DFT results

HSEsol predicts that orthorhombic YZn$_{2}$AlSi (Imm2, no. 44) (remark: without LO-TO splitting) has a highest Γ-point phonon frequency of 387 cm-1.

DFT (PBEsol) predicts that monoclinic NbAl$_{7}$ (P2/m, no. 10) (remark: without LO-TO splitting) has a highest Γ-point phonon frequency of 345 cm-1.